derived from Berry phases for the Born charges (r2SCAN+U) predicts that Li4V7O12 (C2/m) has a largest principal Born charge of V of 4.85 e.